With HSE06 ΔSCF on r2SCAN geometries, we obtain for interstitial H neighboring Na at the Mg position in periclase (magnesium oxide) (charge 0, atom: Mg with 6 O at 1.98 to 2.29 Å and 1 H at 2.00 Å, 2.0 Å from the defect) (remark: such values missed their lab check, which had only other elements; the frozen core may make Mg's shifts 10 to 20% too large) a core-level Mg 2p binding-energy shift (relative to the perfect crystal) of 0.30 eV.
With DD-r2SCAN, we obtain for interstitial H neighboring S at the O position in β-gallium oxide (O sublattice position coordinated by 3 Ga atoms, mean separation 1.91 Å, total spin magnetization 0 μB (charge state +3), 1 μB (charge state +2)) (remark: a lower electronic state was found; one charge is never the lowest (negative U); the pair isn't bound at some charges; one vibration describes it poorly; from an extrapolated curve; such barriers missed their lab check, and real ones can be far lower) a classical capture barrier from the configuration-coordinate curves (electron capture at charge +3) of 0.02 eV and a Marcus capture barrier (electron capture at charge +3) of 0.00 eV.